GdSb8(BF4)7F36(110) surface [Pm] | r2SCAN+rVV10 | γ_surf: 0.13 J/m²
RbFe(CO3)(SeO3) [R3], (10-14) surface plane | r2SCAN+U+rVV10 | γ_surf: 0.46 J/m²
CaTi2O4 [Cmcm], (130) surface | r²SCAN | γ_surf: 1.03 J/m²
Ba2HfTe4(021) surface [Pbam] | r2SCAN+rVV10 (remark: perhaps lowered by a distortion) | γ_surf: 0.43 J/m²
BiAlSiO5(010) surface [P2_1/c] | r²SCAN | γ_surf: 0.72 J/m²
Nb5Se2S2(110) surface [P4_2/n] | r²SCAN | γ_surf: 0.66 J/m²
Hg2Nb2O7(100) surface [Ima2] | r²SCAN | γ_surf: 0.97 J/m²
Pr2Os3 [Immm], (001) surface | r2SCAN+rVV10 | γ_surf: 1.15 J/m²
Cs2MgCd2Te4(123) surface [Ibam] | r2SCAN+rVV10 | γ_surf: 0.33 J/m²
NaSr7Ge8O24(110) surface [Pm-3m] | r²SCAN | γ_surf: 1.16 J/m²
Nb11VSi11B(120) surface [Amm2] | r²SCAN | γ_surf: 1.73 J/m²
CaAl2Te4(0001) surface [R-3m] | r2SCAN+rVV10 | γ_surf: 0.11 J/m²
TiGeF6(001) surface [P1] | r²SCAN | γ_surf: 0.06 J/m²
SrLaAlZrO6 [R3], (11-20) surface | r²SCAN | γ_surf: 1.37 J/m²
SnSi2N4(01-12) surface [R-3] | r²SCAN (remark: may be polar) | γ_surf: 2.36 J/m²
MnFeB(101) surface [Fmmm] | r²SCAN | γ_surf: 2.41 J/m²